r2SCAN on r2SCAN+rVV10 geometries run on free-standing (001) slab of monoclinic (P21/c) ZrO2 with 6 cation layers, 2×1 cell, bare, doped with 2 Y for Zr and 1 O vacancy per 54 Å² cell, dopants in the outermost cation layer (remark: the same calculation in r2SCAN+rVV10 missed its lab check; the doped film is only metastable with the dopants in the middle) finished: dopant segregation energy E_seg referenced to the film's middle layers (negative when segregation is favoured) = -0.518 eV per Y